DFT results

Boltzmann equation in r2SCAN gives monoclinic Tl2Zn3Te4 (C2/c) (temperature: 300) a mean lattice thermal conductivity at 300 K by the Boltzmann equation in r2SCAN of 0.50 W/(m K), a lattice thermal conductivity in its worst direction at 300 K by the Boltzmann equation in r2SCAN of 0.47 W/(m K), a ratio of the best direction's lattice thermal conductivity to the worst's at 300 K by the Boltzmann equation in r2SCAN of 1.19, a mean width of the phonons, as a share of their frequency, in r2SCAN at 300 K of 4.8 % and a share of the lattice thermal conductivity that is tunnelling between modes in r2SCAN at 300 K of 27 %. r2SCAN+U predicts that MnSi(BO3)2 (R-3) has a formation energy of -2.65 eV/atom. r2SCAN+U gives MnNb2O6 (Pbcn) a magnetic moment of 0.00 μB/atom. r2SCAN+U predicts that rhombohedral W2O3 (R-3c) has a density of 11.12 g/cm³. perturbation theory (r2SCAN) predicts that monoclinic KInSb4 (C2) (temperature: 600, bands: hse06, carriers: electrons, doping: 19) has an electronic permittivity, as AMSET was given it of 11.5. Boltzmann equation in r2SCAN gives cubic Ba6HfO8 (Fm-3m) a share of the lattice thermal conductivity that is tunnelling between modes at 300 K by the Boltzmann equation in r2SCAN of 20.85 %, a ratio of the best direction's lattice thermal conductivity to the worst's at 300 K by the Boltzmann equation in r2SCAN of 1.00, a lattice thermal conductivity in its worst direction at 300 K by the Boltzmann equation in r2SCAN of 1.84 W/(m K), a mean width of the phonons, as a share of their frequency, at 300 K by the Boltzmann equation in r2SCAN of 5.52 % and a mean lattice thermal conductivity in r2SCAN at 300 K of 1.8 W/(m K). Boltzmann equation in r2SCAN+U gives delafossite CuRhO2 (temperature: 300) a mean lattice thermal conductivity in r2SCAN+U at 300 K of 70.5 W/(m K), a lattice thermal conductivity in its worst direction at 300 K by the Boltzmann equation in r2SCAN+U of 64.94 W/(m K), a ratio of the best direction's lattice thermal conductivity to the worst's at 300 K by the Boltzmann equation in r2SCAN+U of 1.13, a mean width of the phonons, as a share of their frequency, at 300 K by the Boltzmann equation in r2SCAN+U of 0.64 % and a share of the lattice thermal conductivity that is tunnelling between modes at 300 K by the Boltzmann equation in r2SCAN+U of 0.10 %. r2SCAN+rVV10 predicts that cubic Zr3Sn (Pm-3m) has a shear modulus of 41 GPa and a Young's modulus of 109 GPa.